* Ti2W [I4/mmm]: BEEF-vdW net magnetic moment μ 0.00 μ_B/atom
* tetragonal lithium aluminum disulfide [I-42d, #122]: r2SCAN+rVV10 net magnetic moment μ 0.00 μ_B/atom